Simulation summary

crystal	symmetry	case	functional	remark	result
Ga2O3 in the amorphous state	-	Ga atom (bonded to 5 O; 2.92 Å from the defect) at an O vacancy holding one H (charge -1; as H on metal; the missing O was bonded to 3 Ga; nearest metals Ga at 1.5 Å, Ga at 1.7 Å, Ga at 2.0 Å, Ga at 3.1 Å and Ga at 3.3 Å)	HSE06 on r²SCAN geometries	such values missed their lab check; a learned potential made the glass; metals trap two of the electrons	NQCC C_Q for Ga-71 -16.8 MHz
second intermediate in the aqueous oxidation of the Si-Si bond of SiF3-SiH3 (a cluster model of silicon) by H2O2 with NH3	-	3 further explicit waters, etchant at 1 mol/L, its parts already together, multistep oxidation; at this point: adduct	B3LYP-D4/C-PCM	-	silicon–silicon separation along the bond to the leaving group 2.361 angstrom; Si–O bond distance (new bond) 1.766 angstrom; angle between the newly formed bond and the leaving-group bond 87 degrees
CH3OH(ads) → CH2OH(ads) + H(ads) on Ir(111) with 1.9 nm⁻² of preadsorbed hexafluoroacetylacetonate	-	1.61 nm² cell, hfac: hexafluoroacetylacetonate	RPBE//rev-vdW-DF2	any barrier to entering the layer is left out	transition-state energy referenced to the vapour-phase reactant 1.24 eV
hydroxylated α-Al2O3(0001) with a bridging OH density of 15.3 nm⁻²	-	band of the antisymmetric C-H stretch of CH3 bonded to Si (6 modes per cell) at the reacting site before the step O-SiMe3* + ZnEt2 → O-ZnEt* + SiMe3Et (earlier: SiMe3(NMe2) binds at O-H and loses NMe2 as HNMe2), computational cell 1.4 nm² in area	PBEsol	-	mean length of the bonds involved in the stretch 1.105 angstrom
α-cristobalite SiO2(101) with 4.9 single silanols per nm²	-	reaction O-GeCl3* + NH3 → O-GeCl2(NH2)* + HCl (co-reactant's ligand exchange; following O-H* + GeCl4 → O-GeCl3* + HCl; the grafted Ge is bonded to one O of the surface), 1.63 nm² cell	r²SCAN+rVV10	-	vacuum-referenced highest occupied level of the reacted slab once any volatile product has desorbed -7.86 eV; slab LUMO energy relative to vacuum after the reaction step (any gaseous product removed) -2.26 eV; change in slab dipole per cell along the outward normal from before to after the step, once any volatile product has left 0.17 e Å
zinc blende InP	-	Al interstitial (Al_i), defect charge +2, spin moment 1 μ_B, 1×10²⁰ defects per cm³, phonon-electron scattering not included	r²SCAN + T-matrix and Boltzmann transport	this method missed its lab check on dopants that give free carriers; the defect's scattering is probably a little low; leaves out scattering by the defect's spin or reorientation	reduction in lattice thermal conductivity at 300 K 59 %; increase in inverse thermal conductivity at 300 K 22 m K/kW
lone Ti atom adsorbed on Cu(100) with both in-plane lattice constants expanded by 1.5%	-	-	PBEsol	the same calculation in r2SCAN+rVV10 missed its lab check on metal adatoms	energy change on adsorbing an isolated atom on the surface (negative if bound) -4.177 eV
Al2SbAs	P-4m2, tetragonal	Zn replacing Al (Zn_Al), ordered alloy, at the chemical-potential limit that minimizes the defect formation energy, μ_Zn = 0 eV and μ_Al = -0.37 eV referenced to the elements	r²SCAN+rVV10 with HSE06 band edges	not checked against measurements	E_f(q = -1, E_F = E_VBM) 1.00 eV; defect formation energy with E_F halfway between the VBM and CBM 0.34 eV
aqueous WO2(OH)-OWO2OH + F⁻ reaction (W–O cleavage, WO3 cluster model)	-	microsolvated by 4 extra waters, 1 mol/L etchant, metal binds the entering ligand first	ωB97M-V/C-PCM//B3LYP-D4	this method missed its lab check; the metal has fewer neighbors than in many solids, so may react far more easily than its film; the metal may hold too few waters; ωB97M-V's barriers on metals are below measured ones; forms with a further bridge, which can be much lower, were left out	largest free energy barrier at 25 °C measured from the reactants or any preceding minimum 56.8 kJ/mol; log10 of the per-bond transition state theory rate in s⁻¹ at 25 °C in 1 M etchant 2.8
non-crystalline In-Ga oxide of metal composition In:Ga = 1:5	-	O atom (bonded to 1 In and 2 Ga; 3.31 Å from the defect) at an O vacancy with two H 3.9 and 4.1 Å away (charge 0; as two H on metals; the missing O was bonded to 3 Ga; the metals nearest to the vacant site are Ga at 2.1 Å, Ga at 2.1 Å, Ga at 2.8 Å, Ga at 2.9 Å and Ga at 2.9 Å)	HSE06 on r²SCAN geometries	such values missed their lab check; a learned potential made the glass; includes a lasting rearrangement of the glass	¹⁷O quadrupole coupling constant (C_Q) 5.42 MHz
Al3Ti	I4/mmm, tetragonal	Ti_Al–Al_i defect pair, minimum-energy arrangement from the configurations searched, D022-type crystal	RPBE + dilute-defect thermodynamics	not checked against measurements	Arrhenius formation energy at 300 °C at exact stoichiometry 3.32 eV; effective defect formation energy E_f,eff from the local Arrhenius slope of concentration at 300 °C, off-stoichiometric with 0.2 at.% excess Al 4.24 eV; effective defect formation energy E_f,eff from the local Arrhenius slope of concentration at 300 °C, off-stoichiometric with 0.2 at.% excess Ti 2.40 eV
Nb	Im-3m	in tension along [100], other stresses relaxed	r²SCAN	past the first instability in r2SCAN	strain energy at 5% tensile strain 21.2 meV atom⁻¹
Na monomer on monolayer MoTe2	-	-	PBEsol	the same calculation in r2SCAN+rVV10 missed its lab check on metal adatoms	energy change on adsorbing an isolated atom on the surface (negative if bound) -0.905 eV
YAG (Y3Al5O12)	-	Cr interstitial (Cr_i)	r²SCAN	this charge state isn't settled	minimum Cr–O interatomic distance in charge state 0 1.99 angstrom
reaction Ta(NH3)Cp2* → TaCp2* + NH3* on N-terminated ε-TaN(10-11)	-	-	rev-vdW-DF2	this method missed its lab check	reaction barrier measured from the adsorbed reactant 0.74 eV
CoCl2(10-14) with one added CoCl2 unit	-	reaction Co(acac)* + Cl* + Hacac(g) → Co(acac)2* + HCl(g) at the added Co atom (originally bonded to 4 Cl), 1.49 nm² cell	rev-vdW-DF2//r²SCAN+rVV10	not checked against measurements; its electronic state is in doubt	reaction energy of the ligand's uptake 0.22 eV